Computed values

Task: estimate the HSE06-D3(BJ)//r2SCAN+rVV10 result for the ligand transfer F* + BCl3 → Cl* + BFCl2, which hands Cl to a top Al atom (originally bonded to 2 O and 2 F; already with 1 Cl in place of as many F) on fluorinated α-phase Al₂O₃(0001) with 10.2 F per square nanometre (in-plane supercell area: 1.37 nm2) (remark: r2SCAN+rVV10 missed its lab check on barriers; a lower path may exist; the saddle may be that of another motion; the starting surface has a lower form).
Answer: activation barrier relative to the adsorbed state 2.43 eV, relative energy of the transition state, with the separated reactants as zero 1.91 eV, Ea,rev (from the adsorbed products) 1.76 eV and overall barrier including desorption (largest rise from any state to a later one) 2.43 eV

Task: estimate the B3LYP-D4/C-PCM result for the second intermediate in the aqueous oxidation of the Si-Si bond of Si(OH)2-Si on an edge of a ten-atom cage cut from silicon and capped with H, as on a (100) face (a cluster model of silicon) by H2O2 with F⁻ (3 further explicit waters, etchant at 1 mol/L, its parts already together, multistep oxidation; at this point: with the bond broken and a new group on the center).
Answer: interatomic distance r(Si-Si) for the bond to the departing group 4.310 angstrom, Si–F bond distance (new bond) 1.626 angstrom and angle of the new bond relative to the bond to the leaving group 136 °